First-principles data

HSE06 predicts that the I-42d CuAlSe2 (103)/I-42d CuInS2 (103) heterojunction, lattice match 4 (remark: not checked against measurements) has a valence band lineup (CuAlSe2 measured from CuInS2) of 0.06 eV and a conduction band lineup (CuAlSe2 measured from CuInS2) of 1.18 eV.
r²SCAN+rVV10 with HSE06 band edges predicts that the P-3m1 MgBr2 (0001)/Cmcm InPO4 (010) heterojunction has a valence band lineup (MgBr2 measured from InPO4) of 1.65 eV and a conduction band lineup (MgBr2 measured from InPO4) of 2.59 eV.
r²SCAN+rVV10 with HSE06 band edges predicts that the Pnma CsPbBr3 (010)/C2/m Al2O3 (100) heterojunction has a valence band lineup (CsPbBr3 measured from Al2O3) of 2.68 eV.
r²SCAN+rVV10 with HSE06 band edges predicts that the F-43m AlSb (110)/Pnma LaRhO3 (100) heterojunction has a valence band lineup (AlSb measured from LaRhO3) of 0.57 eV and a conduction band lineup (AlSb measured from LaRhO3) of -0.03 eV.
r²SCAN+rVV10 predicts that the I-42d AgGaSe2 (101)/I-42d ZnSnAs2 (101) heterojunction (remark: this method missed its lab check) has a valence band lineup (AgGaSe2 measured from ZnSnAs2) of -0.90 eV and a conduction band lineup (AgGaSe2 measured from ZnSnAs2) of -0.36 eV.
r²SCAN+rVV10 with dielectric-dependent hybrid r²SCAN band edges predicts that the F-43m AlSb (100)/P-4m2 CdZnTe2 (001) [zincblende (100)] heterojunction, lattice match 4 (remark: not checked against measurements) has a valence band lineup (AlSb measured from CdZnTe2) of 0.11 eV and a conduction band lineup (AlSb measured from CdZnTe2) of -0.01 eV.
r²SCAN+rVV10 with HSE06 band edges predicts that the Fm-3m LaP (100)/Pbam PbZrO3 (001) heterojunction has a valence band lineup (LaP measured from PbZrO3) of 2.93 eV and a conduction band lineup (LaP measured from PbZrO3) of -0.53 eV.
r²SCAN+rVV10 with HSE06 band edges gives I41/amd TaBO4(100) on P63/mmc YCuO2(11-20) a valence band lineup (TaBO4 measured from YCuO2) of -2.50 eV and a conduction band lineup (TaBO4 measured from YCuO2) of -1.13 eV.
r²SCAN+rVV10 with HSE06 band edges gives the P63/mmc LiNbO2 (0001)/I-42m Zr3GeO8 (101) heterojunction a valence band lineup (LiNbO2 measured from Zr3GeO8) of 3.50 eV and a conduction band lineup (LiNbO2 measured from Zr3GeO8) of 0.14 eV.
r²SCAN+rVV10 with HSE06 band edges gives the P4/nmm PrOBr (001)/Pa-3 RuSe2 (100) heterojunction (remark: 4f levels left out) a valence band lineup (PrOBr measured from RuSe2) of -1.94 eV and a conduction band lineup (PrOBr measured from RuSe2) of 2.21 eV.
r²SCAN+rVV10 with HSE06 band edges predicts that the C2/m Ga2O3 (100)/Fm-3m GeTe (100) heterojunction has a valence band lineup (Ga2O3 measured from GeTe) of -3.20 eV and a conduction band lineup (Ga2O3 measured from GeTe) of 0.69 eV.
r²SCAN+rVV10 with HSE06 band edges gives the Pm-3m ScF3 (100)/I4mm BaSrTi2O6 (110) [perovskite (100)] heterojunction a valence band lineup (ScF3 measured from BaSrTi2O6) of -3.62 eV and a conduction band lineup (ScF3 measured from BaSrTi2O6) of 1.87 eV.
r²SCAN+rVV10 with HSE06 band edges predicts that the F-43m TiPtGe (110)/Pm-3m CsPbBr3 (110) heterojunction has a valence band lineup (TiPtGe measured from CsPbBr3) of -0.40 eV.
r²SCAN+rVV10 with HSE06 band edges gives the Ia-3 Gd2O3 (110)/Pnma Sb2S3 (100) heterojunction (remark: 4f levels left out) a valence band lineup (Gd2O3 measured from Sb2S3) of -1.52 eV and a conduction band lineup (Gd2O3 measured from Sb2S3) of 2.09 eV.
r²SCAN+rVV10 with HSE06 band edges predicts that the F-43m CuI (100)/F-43m ZnTe (100) heterojunction, lattice match 2 (remark: not checked against measurements) has a valence band lineup (CuI measured from ZnTe) of 0.31 eV and a conduction band lineup (CuI measured from ZnTe) of 0.83 eV.
r²SCAN+rVV10 with HSE06 band edges predicts that the P63mc GaN (10-10)/I-42d MgGeAs2 (100) heterojunction has a valence band lineup (GaN measured from MgGeAs2) of -1.23 eV and a conduction band lineup (GaN measured from MgGeAs2) of 0.46 eV.
r²SCAN+rVV10 with HSE06 band edges predicts that the P-4m2 CdZnTe2 (100) [zincblende (110)]/R-3 CaPdF6 (01-12) heterojunction has a valence band lineup (CdZnTe2 measured from CaPdF6) of 3.65 eV and a conduction band lineup (CdZnTe2 measured from CaPdF6) of 0.75 eV.
r²SCAN+rVV10 with HSE06 band edges predicts that the F-43m InP (110)/F-43m AlSb (110) heterojunction has a valence band lineup (InP measured from AlSb) of -0.69 eV and a conduction band lineup (InP measured from AlSb) of -0.86 eV.
r²SCAN+rVV10 gives P-4m2 InGaSb2(112) [zincblende (110)] on I-42d AgInTe2(110), fit 2 (remark: not checked against measurements) a valence band lineup (InGaSb2 measured from AgInTe2) of 0.38 eV and a conduction band lineup (InGaSb2 measured from AgInTe2) of -0.15 eV.
r²SCAN+rVV10 with HSE06 band edges gives the I-42d ZnGeAs2 (110)/P-4m2 InGaP2 (100) [zincblende (110)] heterojunction (remark: not checked against measurements) a valence band lineup (ZnGeAs2 measured from InGaP2) of 0.48 eV and a conduction band lineup (ZnGeAs2 measured from InGaP2) of -0.28 eV.
r²SCAN+rVV10 with HSE06 band edges gives I4mm Pb2ZrTiO6(110) [perovskite (100)] on Fdd2 Sr3P4(110) a valence band lineup (Pb2ZrTiO6 measured from Sr3P4) of -2.10 eV.
r²SCAN+rVV10 with HSE06 band edges gives the P63mc GaN (10-10)/Pnma YAlO3 (110) heterojunction a valence band lineup (GaN measured from YAlO3) of 1.82 eV and a conduction band lineup (GaN measured from YAlO3) of -2.34 eV.
r²SCAN+rVV10 gives the F-43m GaP (110)/I-42d CuAlS2 (110) heterojunction, lattice match 3 (remark: this method missed its lab check) a valence band lineup (GaP measured from CuAlS2) of 0.13 eV and a conduction band lineup (GaP measured from CuAlS2) of -0.35 eV.
HSE06 predicts that the P-4m2 AlGaAs2 (112) [zincblende (110)]/I-42d CuInSe2 (110) heterojunction, lattice match 2 (remark: not checked against measurements) has a valence band lineup (AlGaAs2 measured from CuInSe2) of -0.06 eV and a conduction band lineup (AlGaAs2 measured from CuInSe2) of 0.97 eV.